First-principles data

Q: What does PW6B95-D3(BJ)//ωB97X-D3(BJ) give for gas-phase SiH4 activation by RhCl(PF3) through oxidative addition to yield RhH(SiH3)Cl(PF3) (remark: the same calculation in ωB97M-V missed its lab check on transition metals' reaction enthalpies)?
A: The enthalpy change of the reaction at 298 K is -170.6 kJ mol⁻¹.

Task: estimate the r²SCAN with semicore states result for an O atom (bonded to 1 In, 2 Ga and 1 Zn at 1.91 to 2.23 Å) in a-InGaZnO4 (cooling rate 3 K/ps) (pristine structure from quench run 1) (remark: such values missed their lab check; a learned potential made the glass).
Answer: ¹⁷O quadrupole coupling C_Q (eQV_zz/h) -2.89 MHz

Task: estimate the optB86b-vdW on r²SCAN geometries result for La diffusion via vacancies in TiAl3 (I4/mmm) (replacing aluminum, with an aluminum-site vacancy as its partner) (remark: not checked against measurements; activation energies built on it missed their lab check).
Answer: migration energy in the (001) plane 1.92 eV, Em (3D), upper bound 2.50 eV and highest transition-state energy among the impurity hops, referenced to the ground-state impurity–vacancy complex 1.93 eV

Task: estimate the r²SCAN + T-matrix and Boltzmann transport result for Ag_Ga in GaN (direction-averaged, q = -2, n_def = 1e20 cm⁻³, carrier-phonon scattering not included) (remark: this method missed its lab check on dopants that give free carriers).
Answer: lattice thermal conductivity at 300 K with defect scattering from the mass difference only 182 W/(m K)

Task: estimate the r²SCAN ΔSCF on r²SCAN+rVV10 geometries result for a Zr atom (in C9H24N3Zr; bonded to 3 N, and to 2 O of the surface) of the adsorbed product of the step O-H* + Zr(NEtMe)4 → O-Zr(NEtMe)3* + HNEtMe on hydroxylated (-111) surface of monoclinic ZrO2 with 4.5 bridging OH groups per nm² (coverage = 0.75/nm2) (remark: its lab check passed, but had no case like this; the product may have lower forms; less sure for a transition metal in a compound).
Answer: Zr 3d5/2 binding energy shift relative to the substrate peak -0.83 eV, ΔBE_initial(Zr 3d5/2) vs. substrate peak -0.79 eV and core-hole screening contribution to the Zr 3d5/2 BE shift relative to the substrate signal -0.04 eV

Q: What does B2GP-PLYP-D3(BJ)//ωB97X-D3(BJ) give for the gas-phase dissociation Ni(CO)3(PMe3) → Ni(CO)3 + PMe3 (remark: not checked against measurements)?
A: The bond dissociation energy D_0 is 2.03 eV.

Task: estimate the rev-vdW-DF2 on r²SCAN+rVV10 geometries result for one Mg atom on free-standing monolayer InSe with one Se vacancy in the upper face (remark: the same calculation in r2SCAN+rVV10 missed its lab check; a lower state that displaces an atom of the sheet isn't counted).
Answer: E_bind at the most favourable binding site, free-atom reference, positive when bound 1.17 eV and most favourable site energy, adatom on the perfect sheet taken as zero -0.82 eV

Task: estimate the ωB97M-V//PBE0-D3(BJ) result for the gas-phase reaction Ta(vinyl)F4 → TaHF4 + C2H2 (remark: not checked against measurements).
Answer: enthalpy of activation at 298 K (one step) 197.7 kJ mol⁻¹, ΔG^‡ for one step at 298 K, 1 bar 198 kJ mol⁻¹, ΔG^‡ for one step at 500 K, 1 bar 198 kJ mol⁻¹ and ΔG^‡ for one step at 700 K, 1 bar 199 kJ mol⁻¹

Q: What does r²SCAN+rVV10 give for AlN (wurtzite) ((0001) film, +1% epitaxial strain)?
A: The average effective coordination number of Al is 4.0, the mean bond length around Al is 1.899 Å, the average effective coordination number of N is 4.0 and the mean bond length around N is 1.899 Å.

Q: What does PBE0-D3(BJ) give for the gas-phase reaction GeCl3(NEt2) → GeCl3 + NEt2?
A: The reactant Ge-N distance to the leaving group is 1.794 Å, the sum of Wiberg-Mayer bond orders to the leaving ligand is 0.90, the inverse compliance constant of the breaking bond is 352 N/m, the q_Bader(LG), reactant (LG = leaving group) is -0.42 e and the non-ZPE-corrected dissociation energy to fragments in their unrelaxed geometries is 314 kJ mol⁻¹.

Q: What does optB88-vdW//rev-vdW-DF2 give for CH3NCH adsorbed on Mo(110) (remark: the same calculation in rev-vdW-DF2 missed its lab check)?
A: The formation energy relative to CH4(g), NH3(g) and H2(g) is 0.52 eV.

Q: What does DFT-r2SCAN give for an O atom (bonded to 3 Ga; 2.94 Å from the defect) at an O vacancy (charge 0; the missing O was bonded to 2 Ga and 1 Zn; nearest metals Ga at 1.4 Å, Zn at 1.8 Å, Ga at 2.1 Å, Ga at 3.3 Å and Zn at 3.3 Å) in amorphous gallium-zinc oxide (1:1 Ga:Zn) (remark: not checked against measurements; a learned potential made the glass; with the core hole its sign may differ)?
A: The O 1s binding energy shift without final-state effects, relative to the O average in the defect-free film is 0.51 eV and the O 1s binding energy shift in the initial-state approximation, relative to the same atom without the defect is -0.35 eV.

Task: estimate the r²SCAN + SOC result for BaPb3 (R-3m) (r2SCAN structure).
Answer: ⟨vF⟩ 5.16 ×10⁵ m/s

Task: estimate the DFT-PBEsol result for the band of the umbrella of CH3 bonded to Si (3 modes per cell) at the reacting site after the step O-H* + SiMe3Cl → O-SiMe3* + HCl on hydroxylated m-HfO2(-111) with 2.3 terminal and 2.3 bridging OH groups per nm² (in-plane cell area of 1.3 nm²) (remark: such values missed their lab check in r2SCAN+rVV10; the product may have lower forms).
Answer: harmonic vibrational frequency (intensity-weighted average) 1196 cm-1

Q: What does transition-state theory with Eckart tunneling on PW6B95-D3(BJ)//ωB97X-D3(BJ) give for the gas-phase reaction Al(CH3)3 + cyclo[NHSiH2NHSiH2] → Al(cyclo[NSiH2NHSiH2])(CH3)2 + CH4 (second reactant: a molecular model of a silazane ring of two Si; surface modeled: silicon nitride) (remark: not checked against measurements; a structure keeps a stray imaginary mode)?
A: The log10 k_HPL at 100 °C (k in cm³/molecule/s) is -15.7, the log10 k_HPL at 200 °C (k in cm³/molecule/s) is -15.6, the log10 k_HPL at 300 °C (k in cm³/molecule/s) is -15.4 and the log10 k_HPL at 400 °C (k in cm³/molecule/s) is -15.3.

Task: estimate the r²SCAN+rVV10 result for one He atom on free-standing monolayer h-BN with a four-atom hole (one N and its three neighbours) whose 6 rim atoms are replaced by O (remark: r2SCAN+rVV10 missed its lab check on the few such cases measured).
Answer: relative energy of the membrane-crossing TS (free gas + sheet = 0) 0.090 eV, physisorption energy (negative if bound) -0.021 eV and Ea for membrane permeation (from the physisorbed state) 0.111 eV

Q: What does rev-vdW-DF2 give for SiH(CH3)3 adsorbed on Ni(111) (remark: this method missed its lab check on binding energies)?
A: The Gibbs free energy change on adsorption (harmonic) at 200 °C and 10 Pa is 0.66 eV, the Gibbs free energy change on adsorption (harmonic) at 300 °C and 10 Pa is 0.88 eV and the Gibbs free energy change on adsorption (harmonic) at 400 °C and 10 Pa is 1.10 eV.

Task: estimate the r²SCAN-D4/SMD//B3LYP-D4 result for the cleavage of the Sc–O bond by H3PO4 in water for the Sc(OH)2(H2O)-OSc(OH)2(H2O) cluster model of Sc2O3 (1 M etchant, 3 more waters treated explicitly, bond from the metal to the incoming group forms first) (remark: this method missed its lab check; the metal has fewer neighbors than in many solids, so may react far more easily than its film; the metal may hold too few waters; ωB97M-V's barriers on metals are below measured ones; forms with a further bridge, which can be much lower, were left out).
Answer: largest free energy barrier at 25 °C measured from the reactants or any preceding minimum 49.2 kJ mol⁻¹ and log10 of the per-bond transition state theory rate in s⁻¹ at 25 °C in 1 M etchant 4.2

Task: estimate the r²SCAN+rVV10 result for 3-hexyne adsorbed on Si(100)-(2×1), with one H on each dimer atom (1.18 nm² cell) (remark: not checked against measurements).
Answer: adsorption energy of the intact molecule, negative when bound -0.36 eV

Task: estimate the DFT-PBEsol result for a (21-31) twin boundary in hcp osmium (remark: not checked against measurements).
Answer: work of separation (W_sep) 6.36 J/m^2

Task: estimate the HSE06 (partly with r²SCAN force constants) + T-matrix and Boltzmann transport result for Ir on Si's site in 3C-SiC (F-43m) (charge +1, no free-carrier scattering, 1e20 defects/cm³) (remark: the same calculation in r2SCAN missed its lab check on dopants that give free carriers; the defect's scattering is probably a little low; from a small supercell, whose images affect the defect strongly).
Answer: phonon thermal conductivity at 300 K with mean free paths limited to 20 nm by boundary scattering 31.4 W/(m K), phonon thermal conductivity at 300 K with mean free paths limited to 100 nm by boundary scattering 70.0 W/(m K) and phonon thermal conductivity at 300 K with mean free paths limited to 1000 nm by boundary scattering 109 W/(m K)

Q: What does r²SCAN with HSE06 band edges give for Pt_Si in ordered Ge0.25Si0.75 (P-4m2) (ordered alloy, Wyckoff 1c, NN: 4 Si, d_avg = 2.36 Å, growth limit of lowest defect formation energy, Δμ(Pt) = -1.38 eV, Δμ(Si) = 0 eV vs. elements) (remark: not checked against measurements)?
A: The formation energy (charge +2, Fermi level at VBM) is 1.29 eV, the formation energy (charge +1, Fermi level at VBM) is 1.32 eV, the formation energy (charge 0, Fermi level at VBM) is 1.66 eV, the formation energy (charge -1, Fermi level at VBM) is 2.37 eV, the formation energy (charge -2, Fermi level at VBM) is 3.65 eV and the formation energy with the Fermi level at midgap is 1.66 eV.

Q: What does harmonic transition-state theory on rev-vdW-DF2 give for the reaction RuCp2* → Ru(Cp)* + (Cp)* on Ru(0001) precovered with 10.1 O per nm² (in-plane cell area 1.59 nm²) (remark: this method missed its lab check on clean surfaces' barriers; DFT didn't follow the whole path; may be too fast, as any rise to the separated fragments isn't counted)?
A: The log10 of the reactive sticking coefficient at 300 °C, neglecting site blocking by the layer is -13.5.

Task: estimate the r²SCAN+rVV10 result for NbOI2-structured monolayer NbOBr2 (at +2% biaxial strain, uniform polarization reversal at fixed lattice, s is the path length over all atoms) (remark: not checked against measurements).
Answer: energy relative to the start at s = 0.06 Å 7.3 meV per 8-atom cell, energy relative to the start at s = 0.12 Å 37.4 meV per 8-atom cell, energy relative to the start at s = 0.2 Å 73.4 meV per 8-atom cell, energy relative to the start at s = 0.29 Å 32.6 meV per 8-atom cell and energy relative to the start at s = 0.38 Å 13.7 meV per 8-atom cell